Compound & Symmetry & Case & Functional & Remark & Result \\
\hline
LaCo4B & P6/mmm & - & DFT-r2SCAN & - & density 8.20 g/cm³; energy above competing phases 96 meV/atom; cohesive energy 4.94 eV/atom; states at Fermi level 0.56 per eV per atom \\
La$_{2}$Au$_{3}$Ge & Fmmm & (101) slab & DFT-r2SCAN & - & work function 3.06 eV \\
Ti$_{3}$SnC$_{2}$ MAX phase & P6$_{3}$/mmc & (10$\bar{1}$2) slab & DFT-r2SCAN & - & surface energy 1.98 J/m² \\
Ca$_{2}$PtN$_{2}$ & C2/m & neutral point defect V$_\text{N}$ & r²SCAN+rVV10 & - & change of the net moment by a vacancy 1 μB \\
low-temperature LaIr$_{2}$Si$_{2}$ & - & - & DFT-r2SCAN & - & root-mean-square Fermi velocity 6.17 10⁵ m/s; plasma frequency along a 3.32 eV; plasma frequency along b 3.32 eV; plasma frequency along c 5.30 eV \\
TaGa & Cmcm & - & DFT-r2SCAN & - & net moment 0.00 μB per atom \\
Lu$_{15}$Bi$_{16}$ReO$_{48}$ & P1 & (011) slab & DFT-r2SCAN & perhaps lowered by a distortion & surface energy 0.71 J/m² \\
CdIn$_{4}$As$_{4}$Se & R3m & - & r²SCAN+rVV10 & - & energy of formation -0.42 eV per atom \\